Calculated properties

Task: estimate the PBEsol result for the (11-20) surface of CaYRh4Sn2 in P-6m2 (4.4 Å film).
Answer: work function 3.83 eV

Task: estimate the PET-MAD-S 1.6 (machine-learned potential) result for Al substituting for B (site 3 of 4) in Ga2B4As3Sb3 in P3m1 (1 in 12).
Answer: substitution energy 0.08 eV

Task: estimate the PBEsol result for a neutral H vacancy (site 1 of 2) in hilgardite-1A (Ca2H2B5O10Cl) in P1 (40-atom cell).
Answer: net spin moment of the cell 1 μB and largest spin moment on one atom 0.432 μB

Task: estimate the r2SCAN result for the Sn_{Mg} defect in MgTi in P4/nmm (1 out of 18).
Answer: density of states within about 0.4 eV of the Fermi level 0.660 states/eV per atom

Task: estimate the EV93 result for GdAl₂Si₂(112̄0) surface in P3̄m1 (6.3 Å thick film).
Answer: magnetic moment 1.43 μB/atom

Q: What does MS0 give for Ta substituting for Pt in PtIn2 in Fm-3m (1 in 8)?
A: The density of states within about 0.4 eV of the Fermi level is 0.455 states/eV per atom.

Task: estimate the r2SCAN result for the Ag_{Pd} defect (next to 6 Cu and 8 Pd) in Pd₇Cu₄Ga in P3̄m1 (1 out of 21).
Answer: substitution energy 0.04 eV

Task: estimate the PBEsol result for the neutral Al_{Fe} defect in FeGaAl in I4mm (27-site supercell) (remark: doubtful).
Answer: net spin moment of the cell 1 μB

Q: What does r2SCAN give for Ir₂Si(001) surface in Pnma (7.6 Å thick film)?
A: The density of states within about 0.2 eV of the Fermi level is 0.584 states/eV per atom.

Task: estimate the MACE-MPA-0 (machine-learned potential) result for CaZnIn₄(110) surface in Cmcm (4.3 Å thick film).
Answer: surface energy 0.52 J/m2

Task: estimate the mBEEF result for a vanadium substitutional on Zr in cubic MgZrF₆ (1 out of 4).
Answer: calculated widest gap near the Fermi level 3.414 eV and calculated gap between filled and empty levels 0.000 eV

Q: What does r2SCAN+SOC give for the Sc_{Ti} defect in Mg₂TiPd₉ in P4/mmm (1 out of 4) (remark: doubtful: it includes the strain energy of another functional's geometry)?
A: The substitution energy is -0.63 eV.

Q: What does optB88-vdW give for the (11-20) surface of SrMg2Pt in R3m (13.8 Å film)?
A: The work function is 3.20 eV.

Q: What does LDA give for the neutral La_{Ca} defect in CaLaSe₂ in I4₁/amd (32 atoms per supercell, pure elements as reference) (remark: doubtful: it includes the strain energy of another functional's geometry)?
A: The formation energy is -0.07 eV.

Q: What does rMS-RPBEl give for the Zn_{Cu} defect in Pt₃Cu₂ in P3̄m1 (1 out of 14)?
A: The density of states within about 0.4 eV of the Fermi level is 0.799 states/eV per atom.

Task: estimate the LDA result for the Zn_{Mg} defect in Mg₂C₃ in C2/m (1 out of 24) (remark: doubtful: it includes the strain energy of another functional's geometry).
Answer: substitution energy 1.64 eV

Task: estimate the HSE06 result for the neutral Ga_{V} defect (site 1 of 2) in HfV₆Ga₆ in Immm (26 atoms per supercell, pure elements as reference) (remark: doubtful: it includes the strain energy of another functional's geometry).
Answer: formation energy -0.31 eV

Task: estimate the HSEsol result for a neutral Al vacancy (4-fold site) in Ga5Al2N5P2 in P1 (28-atom cell).
Answer: calculated widest gap near the Fermi level 0.244 eV and calculated gap between filled and empty levels 0.000 eV

Task: estimate the r2SCAN result for Fe8CoRhPt2 in C2/m.
Answer: density 10.83 g/cm³, mean distance to the nearest neighbour 2.506 Å, lattice constant a 8.217 Å, lattice constant b 8.219 Å, lattice constant c 4.977 Å and β of the conventional cell 114.3 °

Q: What does N12 give for Ag₃Cu₂Pt₂ in Fmmm (remark: doubtful: it includes the strain energy of another functional's geometry)?
A: The energy of mixing from Ag3Cu4 and Ag3Pt4 in the I4/mmm structure is -82.53 meV/atom.

Q: What does evGW@r2SCAN give for Mg2Cd2S3Se in P3m1?
A: The calculated widest gap near the Fermi level is 2.765 eV and the calculated gap between filled and empty levels is 2.765 eV.

Task: estimate the PBEsol result for the neutral V_{Al} defect in BeGaAlSe₄ in I4̄ (56 atoms per supercell, pure elements as reference).
Answer: formation energy 4.88 eV

Task: estimate the r2SCAN result for Co₂AgCu(112̄0) surface in R3̄m (3.9 Å thick film).
Answer: density of states within about 0.2 eV of the Fermi level 0.695 states/eV per atom, spin polarisation near the Fermi level -60.42 % and largest spin moment on one atom 2.101 μB

Task: estimate the PBEsol result for the neutral V_{C} defect (next to 6 W) in TaWC in P3̄m1 (48-site supercell).
Answer: density of states within about 0.4 eV of the Fermi level 0.358 states/eV per atom